Calculated properties

When the aluminum–tin neutral-atom pair in isolation (lowest electronic state found, relative to the separate atoms) is calculated with scalar-relativistic CCSD(T) (remark: not checked against measurements), the interaction energy (2 Å apart) is 0.576 eV, the interaction energy (2.2 Å apart) is -1.049 eV and the interaction energy (2.4 Å apart) is -1.839 eV.
We ran ωB97X-D3(BJ) on the reactant complex of the gas-phase oxidative addition Ir(C2H4)Cp + SiH2Cl2 → Ir(SiH2Cl)(C2H4)CpCl (singlet) and found that its Si-Cl distance (bond that the reaction breaks) is 2.07 Å, its Si-Cl Mayer bond order (bond that the reaction breaks) is 1.04, its Ir-Si distance (bond that the reaction forms) is 3.25 Å, its Ir-Si Mayer bond order (bond that the reaction forms) is 0.09, its Ir-Cl distance (bond that the reaction forms) is 2.43 Å and its Ir-Cl Mayer bond order (bond that the reaction forms) is 0.33.